Calculated properties

crystal & space group & case & method & remark & result \\
\hline
monoclinic ZrO2 & P21/c & Si on Zr's site next to a vacancy of O & PBE0 & - & trap level E$_t$ − E$_v$ (2+/0) 4.42 eV; trap level E$_t$ − E$_v$ (0/-) 4.91 eV; trap level E$_t$ − E$_v$ (-/2-) 5.41 eV \\
Cu$_2$BeSnS$_4$ & I$\bar{4}$2m & antisite tin on the copper sublattice (SnCu) & r2SCAN with HSE06 band edges & further charges may be stable & trap level E$_t$ − E$_v$ (3+/2+) 0.11 eV; trap depth E$_c$ − E$_t$ (3+/2+) 1.05 eV; trap level E$_t$ − E$_v$ (2+/+) 0.29 eV; trap depth E$_c$ − E$_t$ (2+/+) 0.86 eV; trap level E$_t$ − E$_v$ (+/0) 1.13 eV; trap depth E$_c$ − E$_t$ (+/0) 0.03 eV \\
4H-SiC & P63mc & vanadium (V, which isn't a vacancy) on Si's site next to a vacancy of C & HSE06 & - & trap level E$_t$ − E$_v$ (2+/+) 0.31 eV; trap depth E$_c$ − E$_t$ (2+/+) 2.83 eV; trap level E$_t$ − E$_v$ (+/0) 1.47 eV; trap depth E$_c$ − E$_t$ (+/0) 1.67 eV; trap level E$_t$ − E$_v$ (0/-) 1.68 eV; trap depth E$_c$ − E$_t$ (0/-) 1.46 eV \\
Be2GeSiP4 & I-4 & Sm on Ge's site & r2SCAN with HSE06 band edges & 4f levels left out & trap level E$_t$ − E$_v$ (0/-) 0.24 eV; trap depth E$_c$ − E$_t$ (0/-) 1.34 eV \\
AgCuZnSnSe$_4$ & I$\bar{4}$ & magnesium atom occupying a copper lattice site (MgCu) & r2SCAN+rVV10 with HSE06 band edges & - & trap level E$_t$ − E$_v$ (+/0) 0.78 eV; trap depth E$_c$ − E$_t$ (+/0) 0.01 eV \\
ordered AgGaTe$_{0.5}$S$_{1.5}$ & C2 & silicon atom occupying a gallium lattice site (SiGa) & r2SCAN with HSE06 band edges & - & trap level E$_t$ − E$_v$ (+/0) 1.89 eV; trap depth E$_c$ − E$_t$ (+/0) 0.02 eV; trap level E$_t$ − E$_v$ (0/-) 1.90 eV; trap depth E$_c$ − E$_t$ (0/-) 0.01 eV \\
SrSnO$_3$ & Cmcm & antisite tin on the strontium sublattice (SnSr) & DD-RSH-CAM & - & trap level E$_t$ − E$_v$ (2+/0) 3.24 eV; trap depth E$_c$ − E$_t$ (2+/0) 2.22 eV \\
Se2S & C2 & interstitial H & r2SCAN+rVV10 with HSE06 band edges & - & trap level E$_t$ − E$_v$ (+/0) 0.60 eV; trap depth E$_c$ − E$_t$ (+/0) 1.44 eV; trap level E$_t$ − E$_v$ (0/-) 1.08 eV; trap depth E$_c$ − E$_t$ (0/-) 0.96 eV \\
LiNbO3-type MgSnO$_3$ & - & magnesium vacancy defect (VMg) & HSE06 & - & trap level E$_t$ − E$_v$ (-/2-) 1.64 eV; trap depth E$_c$ − E$_t$ (-/2-) 2.50 eV \\
1T-PtS$_2$ & - & phosphorus atom occupying a sulfur lattice site (PS) & r2SCAN+rVV10 with HSE06 band edges & - & trap level E$_t$ − E$_v$ (0/-) 0.29 eV; trap depth E$_c$ − E$_t$ (0/-) 0.93 eV \\
C9H7AgN2 & P21 & O on N's site, site 2a at 0.02 0.51 0.29 & HSE06 & - & trap level E$_t$ − E$_v$ (+/0) 2.23 eV; trap depth E$_c$ − E$_t$ (+/0) 1.54 eV; trap level E$_t$ − E$_v$ (0/-) 3.57 eV; trap depth E$_c$ − E$_t$ (0/-) 0.20 eV \\
ErBi$_2$O$_4$Cl & P4/mmm & chlorine vacancy defect (VCl) & HSE06 & 4f levels left out & trap level E$_t$ − E$_v$ (+/0) 2.45 eV; trap depth E$_c$ − E$_t$ (+/0) 0.00 eV \\